formula	symmetry	functional	result
Co1 Mn1 (001)	P4/mmm, no. 123	RPBE	hydrogen adsorption energy calculated with the RPBE functional -0.18 eV
Ir2 Ni1 Sn6	Immm, no. 71	DFT-r2SCAN	incompressibility 116 GPa
As1 Au1 Ca1	P63/mmc, no. 194	DFT-r2SCAN	formation energy from the elements -0.99 eV/atom
Ag3Al5S9	P1	r2SCAN+rVV10	incompressibility 54 GPa
C6 Pb4 Sb2 Ta3 Ti6	C2/m, no. 12	DFT-r2SCAN	formation energy from the elements -0.65 eV/atom
O7 Si4 Te1	Cm, no. 8	DFT-HSE06	computed bandgap energy 4.56 eV
Ni1 Pt1 V1 (111)	Cmcm, no. 63	DFT-r2SCAN	work function 4.46 eV
Nb1 O5 Ta1 (100)	Cm, no. 8	r2SCAN+rVV10	surface energy per unit area 0.99 J m⁻²